Calculated properties

According to DFT-LDA, ZnTi6As2 (space group P-62m) has an enthalpy of formation of -0.65 eV/atom. At the PET-OMat-S (machine-learned potential) level, Al2RhZr (space group Cmcm) shows an enthalpy of formation of -0.78 eV/atom. According to vdW-DF-cx, CdFe2SiP (space group I4mm) (remark: doubtful: it includes the strain energy of another functional's geometry) has an enthalpy of formation of -0.28 eV/atom. According to r2SCAN meta-GGA, SnTiSiGeO7 (space group P1) has an enthalpy of formation of -2.39 eV/atom. According to r2SCAN meta-GGA, Ag3CuMg2Ca6 (space group I4mm) has an enthalpy of formation of -0.15 eV/atom. At the DFT (PBEsol) level, Y3GaN (space group Pm-3m) shows an enthalpy of formation of -1.08 eV/atom. At the rVV10 level, PtSn2S4Se2 (space group C2/m) shows an enthalpy of formation of -0.46 eV/atom. According to SOGGA, Cu3WMg2 (space group P4/mmm) has an enthalpy of formation of 0.15 eV/atom. At the HSE06 hybrid DFT level, Mn2CaP2 (space group P21/m) (remark: doubtful: it relaxed to a cell whose proportions differ from the given one's by over 8%) shows an enthalpy of formation of -0.76 eV/atom. According to r2SCAN meta-GGA, AgAuMg2 (space group I-4m2) has an enthalpy of formation of -0.38 eV/atom. At the r2SCAN+D3(BJ) level, SnSTe (space group P21/c) shows an enthalpy of formation of -0.29 eV/atom. At the MACE-MPA-0 (machine-learned potential) level, Cu3TlO2 (space group P2) shows an enthalpy of formation of -0.51 eV/atom.